Simulation summary

wurtzite GaN with 25% Zn and 25% Si on the cation sublattice (zero stress, single Ga24Zn12Si12N48 SQS, lowest-energy unconstrained switching path found, 48 f.u. reversed) was studied in GGA-PBEsol (remark: not checked against measurements), where its switching barrier equals 104.4 meV per formula unit.
scandium-doped wurtzite GaN (41.7% of cation sites) with dopants only in alternate basal planes (stress-free conditions, Ga28Sc20N48 computational cell, concerted polarization reversal of the whole cell via the layered hexagonal geometry) was studied in DFT-LDA (remark: not checked against measurements), where its switching barrier equals 133.3 meV per formula unit and its energy of the reversed state relative to the start, with the dopants left in place equals 0.2 meV per formula unit.
Within GGA-PBEsol, cobalt-doped Hf0.5Zr0.5O2 in the polar Pca2_1 phase, Co on 6.25% of cation sites with compensating V_O on 3.12% of O sites (zero pressure, single Hf15Zr15Co2O62 SQS realization, uniform (no nucleation or domain walls) switching via Pbcm with through-plane O displacement past the cations) (remark: not checked against measurements) is found to have a switching barrier of 155.6 meV per formula unit and an energy of the reversed state relative to the start, with the dopants left in place of 19.7 meV per formula unit.
Within DFT-LDA, aluminum-doped HfO2 in the polar Pca2_1 phase, Al on 6.25% of cation sites with compensating V_O on 1.56% of O sites (ε = +1% (biaxial), (111) film, Hf30Al2O63 SQS supercell, uniform P reversal, spacer and polar layers trading places) (remark: not checked against measurements) is found to have a switching barrier of 87.5 meV per formula unit, an energy of the reversed state relative to the start, with the dopants left in place of 28.3 meV per formula unit and a spontaneous polarization (half the charge switched along c) of 46.5 μC/cm².
Within HSE06 on r2SCAN+rVV10 geometries, In,Nb-codoped polar orthorhombic HfO2 (Pca2₁) with 6.25% In and 6.25% Nb on the cation sites (zero pressure, single Hf28In2Nb2O64 SQS realization, uniform (no nucleation or domain walls) switching via Pbcm with through-plane O displacement past the cations) (remark: not checked against measurements) is found to have a switching barrier of 186.0 meV per formula unit.
magnesium-doped Hf0.5Zr0.5O2 in the polar Pca2_1 phase, Mg on 3.12% of cation sites with compensating V_O on 1.56% of O sites ((001) layer, -1% biaxial strain, one quasi-random Zr16Hf15MgO63 structure, lowest polarization-inversion path found with no constraint on the path, 32 formula units) was studied in r²SCAN (remark: not checked against measurements; the path passes a structure below both polar states), where its switching barrier equals 32.7 meV per formula unit.
Within r2SCAN+rVV10, gadolinium-doped Hf0.5Zr0.5O2 in the polar Pca2_1 phase, Gd on 6.25% of cation sites with compensating V_O on 1.56% of O sites ((111) layer, 0% biaxial strain, one quasi-random Hf15Zr15Gd2O63 structure, lowest polarization-inversion path found with no constraint on the path, 32 formula units) (remark: not checked against measurements) is found to have a switching barrier of 40.5 meV per formula unit.
barium-doped HfO2 in the polar Pca2_1 phase, Ba on 6.25% of cation sites with compensating V_O on 3.12% of O sites (zero stress, single Hf30Ba2O62 SQS, lowest-energy unconstrained switching path found, 32 f.u. reversed) was studied in GGA-PBEsol (remark: not checked against measurements), where its switching barrier equals 25.0 meV per formula unit.
calcium-doped Hf0.5Zr0.5O2 in the polar Pca2_1 phase, Ca on 3.12% of cation sites with compensating V_O on 1.56% of O sites ((111) film, +3% biaxial strain, Zr16Hf15CaO63 SQS cell, homogeneous polarization switching via Pbcm with O crossing the cation planes) was studied in GGA-PBEsol (remark: not checked against measurements), where its switching barrier equals 159.1 meV per formula unit, its energy of the reversed state relative to the start, with the dopants left in place equals -3.2 meV per formula unit and its spontaneous polarization (half the charge switched along c) equals 73.6 μC/cm².
Within r2SCAN+rVV10, polar orthorhombic (Pca21) ZrO2 with Ti on 6.25% of the cation sites ((001) film, +3% biaxial strain, Zr30Ti2O64 SQS cell, homogeneous polarization switching via Pbcm with O crossing the cation planes) (remark: not checked against measurements) is found to have a switching barrier of 155.8 meV per formula unit, an energy of the reversed state relative to the start, with the dopants left in place of 0.2 meV per formula unit and a spontaneous polarization (half the charge switched along c) of 78.9 μC/cm².
Within DFT-LDA, wurtzite GaN with Zr on 12.5% of the cation sites and compensating vacancies on 4.17% of the cation sites (stress-free, one quasi-random Ga40Zr6N48 cell, lowest unconstrained path found for polarization reversal in 48 formula units) (remark: not checked against measurements) is found to have a switching barrier of 87.4 meV per formula unit.
polar orthorhombic (Pca21) HfO2 with Ti on 6.25% of the cation sites ((111) film with εxx = εyy = +3% in the film plane, one Hf30Ti2O64 SQS supercell, all polar units switched together via the tetragonal phase) was studied in r2SCAN+rVV10 (remark: not checked against measurements), where its switching barrier equals 45.8 meV per formula unit, its energy of the reversed state relative to the start, with the dopants left in place equals 9.7 meV per formula unit, its spontaneous polarization (half the charge switched along c) equals 41.2 μC/cm² and its spontaneous polarization (normal to the film) equals 23.3 μC/cm².
gadolinium-doped Hf0.5Zr0.5O2 in the polar Pca2_1 phase, Gd on 6.25% of cation sites with compensating V_O on 1.56% of O sites (stress-free, one SQS (Hf15Zr15Gd2O63), homogeneous switching, polar layers become spacers and spacers become polar) was studied in GGA-PBEsol (remark: not checked against measurements), where its switching barrier equals 46.0 meV per formula unit, its energy of the reversed state relative to the start, with the dopants left in place equals 18.3 meV per formula unit and its spontaneous polarization (half the charge switched along c) equals 48.7 μC/cm².
Within HSE06 on r2SCAN+rVV10 geometries, Sc,Ta-codoped polar orthorhombic HfO2 (Pca2₁) with 6.25% Sc and 6.25% Ta on the cation sites (zero pressure, single Hf28Sc2Ta2O64 SQS realization, uniform (no nucleation or domain walls) switching via Pbcm with through-plane O displacement past the cations) (remark: not checked against measurements) is found to have a switching barrier of 190.9 meV per formula unit.
Within DFT-LDA, In,Ta-codoped polar orthorhombic ZrO2 (Pca2₁) with 3.12% In and 3.12% Ta on the cation sites (stress-free, single Zr30InTaO64 special quasirandom structure, collective polarization reversal through the nonpolar tetragonal intermediate) (remark: not checked against measurements) is found to have a switching barrier of 39.2 meV per formula unit, an energy of the reversed state relative to the start, with the dopants left in place of -0.6 meV per formula unit and a spontaneous polarization (half the charge switched along c) of 56.3 μC/cm².
calcium-doped HfO2 in the polar Pca2_1 phase, Ca on 3.12% of cation sites with compensating V_O on 1.56% of O sites ((001) film with εxx = εyy = +2% in the film plane, one Hf31CaO63 SQS supercell, all polar units switched together via the tetragonal phase) was studied in r2SCAN+rVV10 (remark: not checked against measurements; the tetragonal structure is no minimum here, so the path may pass by others), where its switching barrier equals 62.6 meV per formula unit, its energy of the reversed state relative to the start, with the dopants left in place equals 12.9 meV per formula unit and its spontaneous polarization (half the charge switched along c) equals 42.5 μC/cm².